Simulation summary

| Compound | Symmetry | Case | Theory | Mean electron effective mass [electron masses] |
|---|---|---|---|---|
| KScHf2O6 | Amm2, No. 38 | under an applied pressure of 5 GPa | GLLB-SC | 2.26 |
| PbZnSSe | Pmm2 | - | GGA-PBE | 0.33 |